Simulation summary

We ran GGA-PBEsol on LaTi₃NbN₅ (Pmmn) and found that its density is 6.68 g/cm³, its energy above competing phases is 72 meV/atom and its states at Fermi level is 0.32 per eV per atom.
We ran r2SCAN+rVV10 on CsZr₄N₅ (R3̄m) and found that its density is 6.71 g/cm³, its energy above competing phases is 17 meV/atom, its cohesive energy is 6.57 eV/atom and its states at Fermi level is 0.20 per eV per atom.
As measured, MoF3 (hexagonal, R-3c) has a density of 4.64 g/cm³ (298 K). When MoF₃ (Pm3̄m) is calculated with r2SCAN+U+rVV10, the density is 3.68 g/cm³ and the energy above competing phases is 51 meV/atom.
We ran r²SCAN on CsSc₂Zr₁₄Ga₄Si₁₀Sb₂ (Cmmm) and found that its density is 5.84 g/cm³, its energy above competing phases is 47 meV/atom, its cohesive energy is 5.47 eV/atom and its states at Fermi level is 0.49 per eV per atom.
When HfZr₂GeO₈ (I4̄2m) is calculated with r²SCAN, the density is 7.11 g/cm³, the energy above competing phases is 5 meV/atom and the cohesive energy is 6.98 eV/atom.
We ran GGA-PBEsol on Ta₄W₁₈SbP (P4mm) and found that its density is 18.00 g/cm³, its energy above competing phases is 78 meV/atom and its states at Fermi level is 0.39 per eV per atom.
We ran r²SCAN on Ho₂CoGe₆ (Cmce) and found that its density is 8.18 g/cm³, its energy above competing phases is -23 meV/atom and its states at Fermi level is 0.30 per eV per atom.
When Fe₃Ni₂₀B₆ (Fm3̄m) is calculated with r²SCAN, the density is 8.37 g/cm³, the energy above competing phases is -8 meV/atom, the cohesive energy is 5.21 eV/atom and the states at Fermi level is 0.52 per eV per atom.
We ran r²SCAN on Zr₆RhGa₂ (P6̄2m) and found that its density is 7.16 g/cm³, its energy above competing phases is 12 meV/atom, its cohesive energy is 5.57 eV/atom and its states at Fermi level is 1.12 per eV per atom.
When Mo₁₃Sb₂ (I4/mmm) is calculated with r²SCAN, the density is 9.63 g/cm³, the energy above competing phases is 32 meV/atom, the cohesive energy is 5.19 eV/atom and the states at Fermi level is 0.63 per eV per atom.
When TaB2 (P6/mmm) is measured, the density is 12.6 g/cm³ (AlB2 type, X-ray density) and the cohesive energy is 502.9 kcal/mol (derived from the formation enthalpy). We ran r²SCAN on AlB2-type TaB₂ and found that its density is 12.30 g/cm³, its cohesive energy is 7.46 eV/atom and its states at Fermi level is 0.315 per eV per atom.
We ran r²SCAN on B2 FeRh (Pm3̄m) and found that its density is 9.85 g/cm³, its energy above competing phases is -33 meV/atom, its cohesive energy is 5.28 eV/atom and its states at Fermi level is 0.85 per eV per atom.
When WGaSn (P4/nmm) is calculated with r²SCAN, the density is 11.44 g/cm³, the cohesive energy is 4.40 eV/atom and the states at Fermi level is 0.526 per eV per atom.
We ran r2SCAN+rVV10 on CsMg₄P₃ (P4/mmm) and found that its density is 2.70 g/cm³, its energy above competing phases is -1 meV/atom and its cohesive energy is 3.15 eV/atom.
We ran r²SCAN on PaFe2Ga2C (P4/mmm) and found that its density is 9.68 g/cm³, its energy above competing phases is 67 meV/atom, its cohesive energy is 5.03 eV/atom and its states at Fermi level is 0.52 per eV per atom.
We ran r²SCAN on SmCoGe₂ (Immm) and found that its density is 8.22 g/cm³, its energy above competing phases is 47 meV/atom and its states at Fermi level is 0.39 per eV per atom.
When PbSnP4N8 (R3m) is calculated with r2SCAN+rVV10, the density is 4.82 g/cm³, the energy above competing phases is 5 meV/atom and the cohesive energy is 4.74 eV/atom.
When Ti₂V₈Cd₂Al₄C₅ (P3̄m1) is calculated with r²SCAN, the density is 5.56 g/cm³, the energy above competing phases is 18 meV/atom, the cohesive energy is 5.38 eV/atom and the states at Fermi level is 0.48 per eV per atom.
When BiCoO₃ (R3̄) is calculated with r2SCAN+U, the density is 7.10 g/cm³ and the energy above competing phases is 92 meV/atom.
We ran r²SCAN on ZnGe₂O₅ (P2₁/c) and found that its density is 5.05 g/cm³, its energy above competing phases is 108 meV/atom and its cohesive energy is 4.61 eV/atom.
When Sn2GeS3 (Pmn21) is calculated with r2SCAN+rVV10, the density is 4.80 g/cm³ and the cohesive energy is 3.78 eV/atom.
We ran r²SCAN on LiTa₂O₄N (Cmcm) and found that its density is 7.45 g/cm³, its energy above competing phases is 73 meV/atom and its cohesive energy is 6.76 eV/atom.
When Ti₃SnO₈ (Cmmm) is calculated with r2SCAN+U, the density is 4.97 g/cm³ and the energy above competing phases is 28 meV/atom.
When TeS₂ (P3̄m1) is calculated with rev-vdW-DF2, the density is 4.36 g/cm³.